Calculated properties

At the GGA-PBEsol level, RhPd3 [No. 139] (remark: doubtful: two programs disagree under PBEsol) shows a density of states within about 0.2 eV of the Fermi level of 1.845 states/eV per atom, a largest spin moment on one atom of 0.541 μB, a Drude plasma energy (mean over directions) of 6.102 eV and a Drude plasma energy (in the basal plane) of 6.485 eV.
At the LDA (VWN) level, Zn3Ge [No. 221] (at the lattice parameters of Cu3Ge) shows a density of states within about 0.2 eV of the Fermi level of 0.268 states/eV per atom and a mean Fermi velocity of 14.12 10⁵ m/s.
According to HSE, Sc3Zr [No. 123] has a density of states within about 0.2 eV of the Fermi level of 1.087 states/eV per atom and a mean Fermi velocity of 2.845 10⁵ m/s.
According to DFT-LDA, Bi2Ir [No. 225] has a density of states within about 0.2 eV of the Fermi level of 0.519 states/eV per atom, a mean Fermi velocity of 7.634 10⁵ m/s, a shear modulus (Hill average) of 37.03 GPa, a Young's modulus (Hill average) of 100.7 GPa, an elastic constant C11 of 198.6 GPa and an elastic constant C12 of 80.53 GPa.
At the GGA-PBEsol level, LiMnSb [No. 129] (remark: not the ground state) shows a density of states within about 0.2 eV of the Fermi level of 0.693 states/eV per atom, a spin polarisation near the Fermi level of -25.43 % and a largest spin moment on one atom of 3.682 μB.
According to TPSS, Li5Ag [No. 189] has a density of states within about 0.2 eV of the Fermi level of 0.403 states/eV per atom.
At the DFT-LDA level, AgBaAs [No. 187] shows a density of states within about 0.2 eV of the Fermi level of 0.230 states/eV per atom, a mean Fermi velocity of 2.014 10⁵ m/s, a shear modulus (Hill average) of 33.06 GPa, a Young's modulus (Hill average) of 83.50 GPa, an elastic constant C11 of 125.7 GPa and an elastic constant C12 of 49.93 GPa.
According to HISS, MoCoAl2 [No. 123] (remark: not the ground state; doubtful) has a density of states within about 0.2 eV of the Fermi level of 0.506 states/eV per atom and a mean Fermi velocity of 4.424 10⁵ m/s.
At the rSCAN level, IrGa [No. 62] shows a density of states within about 0.2 eV of the Fermi level of 0.460 states/eV per atom.
At the r²SCAN+D3(BJ) level, HfPbSe3Te [No. 156] shows a density of states within about 0.2 eV of the Fermi level of 0.160 states/eV per atom, a shear modulus (Hill average) of 15.16 GPa, a Young's modulus (Hill average) of 38.95 GPa, an elastic constant C11 of 88.52 GPa, an elastic constant C12 of 28.44 GPa and an elastic constant C13 of 11.73 GPa.
At the HSE level, HfTi3Zn2 [No. 99] shows a density of states within about 0.2 eV of the Fermi level of 0.611 states/eV per atom.
According to SCAN, NbWSi2C4 [No. 156] has a density of states within about 0.2 eV of the Fermi level of 0.323 states/eV per atom.